DFT results

At the r2SCAN level, orthorhombic Pd3Sr2P3 in Immm, no. 71 shows a ρλ product along the least favorable axis of 67.5 ×10⁻¹⁶ Ω m².
At the r2SCAN+rVV10 level, triclinic C11H6AgNO4 in P-1, no. 2 shows an elastic constant C44 of 11.6 GPa, an elastic constant C55 of 5.5 GPa, an elastic constant C66 of 9.4 GPa, an elastic constant C14 of -2.5 GPa, an elastic constant C15 of -1.2 GPa and an elastic constant C16 of 3.3 GPa.